Simulation summary

## InGaZnO₄ (amorphous, quench rate = 3 K/ps), Ga atom (bonded to 4 O; 2.46 Å from the defect) at interstitial H (charge +1; as a hydroxyl; nearest metals Ga at 2.5 Å, Ga at 2.6 Å, In at 2.6 Å, In at 2.7 Å and In at 2.7 Å)
HSE06 on r2SCAN geometries results
remark: such values missed their lab check; a learned potential made the glass
quadrupole coupling C_Q of ⁷¹Ga: 15.6 MHz